DFT results

Q: What does r2SCAN+rVV10 give for Si₂H₆ adsorbate on Si(110) with a complete Si–H termination layer (coverage 0.80 per nm², intact) (remark: some Bader basins are ill defined)?
A: The Q_Bader(adsorbate), net is 0.00 e.

Task: estimate the rev-vdW-DF2 result for BO* on Rh(211).
Answer: adsorbate net charge from Bader charge analysis -0.25 e, work function shift on adsorption at 1 adsorbate per 1.07 nm² 0.16 eV and wavenumber of the stiffest harmonic adsorbate mode 1220 1/cm